Calculated properties

compound  symmetry  case  method  result
Ti3HfN2  Amm2  -  DFT-r2SCAN  formation energy -1.41 eV per atom
GaTa4C2  Cmcm  -  DFT-r2SCAN  formation energy -0.57 eV per atom
ThNCl (thorium nitride chloride)  P4/nmm  temperature: 300  self-consistent phonons (a learned potential corrected by r2SCAN, on DFT's structure as the potential relaxed it when warm)  static frequency of the softest supercell mode at 300 K from SCPH with an r2SCAN-corrected MLIP 29 cm⁻¹; static-limit frequency of the lowest-lying mode that doubles the unit cell, from SCPH at 300 K with a machine-learned potential corrected to the r2SCAN level 29 cm⁻¹; static frequency of the lowest Γ-point optical phonon at 300 K from SCPH with an r2SCAN-corrected potential 91 cm⁻¹; SCPH static frequency of the lowest Γ-point optical mode (if polar) at 300 K with an r2SCAN-corrected MLIP 91 cm⁻¹; anharmonicity score σ^A with quantum zero-point fluctuations at 300 K from SCPH using an r2SCAN-corrected machine-learned potential 0.18; SCPH atomic volume at 300 K using an r2SCAN-corrected potential 19.79 A^3/atom
Tb4C2N  R-3m  -  DFT-r2SCAN  bulk elastic modulus 69 GPa